Computed values

TaReMo2P4 in Pmm2 (-2% equibiaxial strain in (001)) was studied in GGA-PBE, where its electronic DOS in a window of about ±0.2 eV centered on the Fermi energy equals 0.346 states/eV per atom, its strain-induced change in total energy equals 16.21 meV atom⁻¹ and its average in-plane stress (tensile positive) equals -9.056 GPa.
PdNiSi in P3m1 (uniaxial strain ∥ [1-100]: +1.5%, transverse dimensions constant) was studied in r²SCAN (remark: doubtful: it relaxed to a cell whose proportions differ from the given one's by over 8%), where its electronic DOS in a window of about ±0.2 eV centered on the Fermi energy equals 0.397 states/eV per atom, its strain-induced change in total energy equals 2.305 meV atom⁻¹ and its uniaxial stress σ (positive in tension) equals 3.889 GPa.
Cr2OTeBr2 in Pmm2 was studied in GGA-PBEsol, where its electronic DOS in a window of about ±0.2 eV centered on the Fermi energy equals 0.545 states/eV per atom, its spin polarisation of the electronic states near the Fermi level equals 90.27 % and its largest local magnetic moment (spin contribution) equals 4.105 Bohr magnetons.
NbMnPb in P-62m (cell parameters taken from NbMnGe) was studied in LAK, where its electronic DOS in a window of about ±0.2 eV centered on the Fermi energy equals 0.595 states/eV per atom, its spin polarisation of the electronic states near the Fermi level equals -30.29 % and its largest local magnetic moment (spin contribution) equals 3.143 Bohr magnetons.
ZrTiN2 in P-6m2 was studied in GGA-PBEsol, where its electronic DOS in a window of about ±0.2 eV centered on the Fermi energy equals 0.272 states/eV per atom, its average band velocity magnitude at E_F equals 4.276 10⁵ m/s, its orientationally averaged unscreened plasma frequency equals 4.449 eV, its in-plane Drude plasma frequency equals 3.480 eV, its Drude ħω_p (c-axis component) equals 5.929 eV and its mean ρ_0 × λ over crystal directions equals 14.15 10⁻¹⁶ Ω m².
HfN in P63/mmc was studied in vdW-DF-C09, where its electronic DOS in a window of about ±0.2 eV centered on the Fermi energy equals 0.258 states/eV per atom.
Within r2SCAN+rVV10, epsilon-TaN in P-62m (-0.75% equibiaxial strain in (10-10)) is found to have an electronic DOS in a window of about ±0.2 eV centered on the Fermi energy of 0.084 states/eV per atom.
GaPb3 in Fm-3m was studied in LAK, where its electronic DOS in a window of about ±0.2 eV centered on the Fermi energy equals 0.614 states/eV per atom.
Within r²SCAN, YPd2Sb2 in P4/nmm is found to have an electronic DOS in a window of about ±0.2 eV centered on the Fermi energy of 0.466 states/eV per atom.
BaLaMn2O6 in P4/mmm (without spin polarization) was studied in GGA-PBE, where its electronic DOS in a window of about ±0.2 eV centered on the Fermi energy equals 1.125 states/eV per atom and its total energy relative to the ferromagnetically initialized calculation equals 1180 meV per Mn atom.
Within SCAN, Ga4NSb3 in Amm2 is found to have an electronic DOS in a window of about ±0.2 eV centered on the Fermi energy of 0.286 states/eV per atom.
LuNi4Sn in F-43m (-0.5% equibiaxial strain in (001)) was studied in GGA-PBE, where its electronic DOS in a window of about ±0.2 eV centered on the Fermi energy equals 0.849 states/eV per atom.